DFT results

Compound  Space group  Case  Functional  Remark  Result
H-covered Si(001)-2×1 with rebonded SB steps  -  reaction SiH3(g) + H* → SiH4(g) (abstraction by a radical) at a surface Si atom that is rebonded to a step, 4.73 nm² cell  transition-state theory on HSE06-D3(BJ)//r²SCAN+rVV10  r2SCAN+rVV10 missed its lab check on barriers; a barrierless path may exist; the surface has already gained unpaired spins  log10 of the surface reaction rate constant in s⁻¹, starting from the adsorbed state, at 400 °C 10.8; log10 of the surface reaction rate constant in s⁻¹, starting from the adsorbed state, at 600 °C 11.8; log10 of the surface reaction rate constant in s⁻¹, starting from the adsorbed state, at 800 °C 12.4
β-Ga2O3  C2/m  C on O's site next to Li on Ga's site, charge +1, spin 1/2, on the Ga site with 6 O at a mean 2.00 Å and the O site with 4 Ga at a mean 2.01 Å, about Cs symmetry, nucleus: Ga with 5 O at 1.91 to 2.00 Å, 3.41 Å from the atom with the most spin, mean of 2 alike  HSE06  this charge is never the stable one; the isotropic part lacks core polarization  gallium-69 contact hyperfine constant 20.9 MHz; axial hyperfine coupling constant b of ⁶⁹Ga (with A∥ = a + 2b) 1.53 MHz